{"formula": "monoclinic Co3Li4OF8", "sg": "Cm, No. 8", "case": "Fe-for-Co substitution (site 2 of 3), on 1 of 9 sublattice sites", "xc": "DFT (PBEsol)", "substitution energy [eV]": -0.65}
{"formula": "orthorhombic MoWSi4", "sg": "Cmmm, No. 65", "case": "(0 1 0) surface plane, thickness t = 7.8 Å", "xc": "RPBE", "work function φ [eV]": 4.34}
{"formula": "rhombohedral GeSb2SeTe3", "sg": "R3m, No. 160", "case": "nanosheet, 2 layers thick", "xc": "DFT-LDA", "remark": "doubtful", "work function φ [eV]": 4.27}
{"formula": "Ru2PAs", "sg": "Pmn21", "case": "(010) surface, 11.2 Å film", "xc": "DFT (PBEsol)", "⟨dNN⟩ [Å]": 2.381, "slab thickness d between the centres of the outermost atoms [Å]": 10.49, "shortest interatomic contact [Å]": 2.301}
{"formula": "orthorhombic Cu2SO4", "sg": "Fddd, No. 70", "xc": "vdW-DF2", "volume per atom [Å³ per atom]": 13.7}
{"formula": "GaInNAs", "case": "(11-20) slab, ≈8-Å-thick layer with the outermost As substituted by Sb, indices in the ordered crystal's lattice basis", "xc": "DFT (PBE)", "electron affinity [eV]": 4.42}
{"formula": "HfVS4", "sg": "P2/m", "xc": "PBE+D3(BJ)", "electronic DOS in a window of about ±0.2 eV centered on the Fermi energy [states/eV per atom]": 0.460, "near-EF spin polarization [%]": 87.12, "highest spin moment of any atom [μ_B]": 1.020}
{"formula": "MgCdTe2", "sg": "Cm", "xc": "DFT (PBEsol)", "lattice parameter a [Å]": 7.929, "cell length b [Å]": 4.578, "length of lattice vector c [Å]": 7.905, "ρ [g cm⁻³]": 4.814, "⟨dNN⟩ [Å]": 2.794, "average distance from Cd to its 4 nearest neighbors [Å]": 2.812}
{"formula": "TiIrSi2", "sg": "P21/m", "case": "(010) surface, 8.0 Å film", "xc": "DFT (PBEsol)", "surface energy [J/m^2]": 1.56}
{"formula": "triclinic ZnCdMgO3", "sg": "P1, No. 1", "xc": "DFT (PBEsol)", "lattice parameter a [Å]": 3.340, "cell length b [Å]": 5.432, "length of lattice vector c [Å]": 8.918}
{"formula": "rhombohedral Ga4PtRhLi2", "sg": "R-3m, No. 166", "case": "(10-10) surface plane, thickness t = 5.0 Å", "xc": "DFT (PBE)", "work function φ [eV]": 3.87}
{"formula": "orthorhombic SnInMg2", "sg": "Cmmm, No. 65", "xc": "DFT (PBEsol)", "B0 [GPa]": 49}